formula & space group & theory & result \\
\hline
CuMgBO3 & P21/m & r²SCAN+rVV10 & mass per unit volume 4.19 g/cm3; energy above the convex hull of competing phases 87 meV per atom; atomization energy per atom 5.68 eV per atom \\
mercury(I) oxide & P-1 & rev-vdW-DF2 & mass per unit volume 11.72 g/cm3 \\
Th5Si4Te3 & R3m & DFT-r2SCAN & mass per unit volume 8.66 g/cm3; atomization energy per atom 5.63 eV per atom; density of states at the Fermi level 0.41 per eV per atom \\
Ti6Cu2Ag & I4/mmm & r²SCAN+rVV10 & mass per unit volume 6.15 g/cm3; energy above the convex hull of competing phases 0 meV per atom; atomization energy per atom 4.64 eV per atom; density of states at the Fermi level 0.48 per eV per atom \\
Ac4BiSb3O4 & Cm & r²SCAN+rVV10 & mass per unit volume 8.29 g/cm3; energy above the convex hull of competing phases 13 meV per atom; atomization energy per atom 5.59 eV per atom \\
Pt2H & P-4m2 & r²SCAN+rVV10 & mass per unit volume 18.97 g/cm3; energy above the convex hull of competing phases 107 meV per atom; atomization energy per atom 4.75 eV per atom; density of states at the Fermi level 0.52 per eV per atom \\
PtSe & P4/mbm & DFT-r2SCAN & mass per unit volume 11.03 g/cm3; energy above the convex hull of competing phases 129 meV per atom; atomization energy per atom 4.37 eV per atom \\
Sr2ThTe4 & Cmmm & DFT-r2SCAN & mass per unit volume 5.18 g/cm3; energy above the convex hull of competing phases 9 meV per atom; atomization energy per atom 4.42 eV per atom \\
CaInBrCl2 & Cmcm & r²SCAN+rVV10 & mass per unit volume 3.52 g/cm3; energy above the convex hull of competing phases 43 meV per atom; atomization energy per atom 3.73 eV per atom \\
K(NO2)(SO4) & P3 & DFT-r2SCAN & mass per unit volume 2.50 g/cm3; energy above the convex hull of competing phases 146 meV per atom; atomization energy per atom 3.84 eV per atom \\
CuZn2InSe4 & I-4 & DFT-r2SCAN & mass per unit volume 5.49 g/cm3; energy above the convex hull of competing phases 5 meV per atom; atomization energy per atom 3.12 eV per atom \\
Rb2Nb2OSe5 & P21 & r²SCAN+rVV10 & mass per unit volume 4.34 g/cm3; energy above the convex hull of competing phases 66 meV per atom; atomization energy per atom 4.51 eV per atom \\
LiBiCl4 & P2/c & r²SCAN+rVV10 & mass per unit volume 4.00 g/cm3; energy above the convex hull of competing phases 11 meV per atom; atomization energy per atom 3.08 eV per atom \\
Zr2RuN2 & I4/mmm & DFT-r2SCAN & mass per unit volume 8.24 g/cm3; atomization energy per atom 7.02 eV per atom; density of states at the Fermi level 0.368 per eV per atom \\
Mg5InGa & C2/m & DFT-r2SCAN & mass per unit volume 3.38 g/cm3; energy above the convex hull of competing phases 2 meV per atom; atomization energy per atom 2.10 eV per atom; density of states at the Fermi level 0.34 per eV per atom \\
Nb2Te & P4/mmm & DFT (LDA) & mass per unit volume 8.40 g/cm3; density of states at the Fermi level 0.80 per eV per atom \\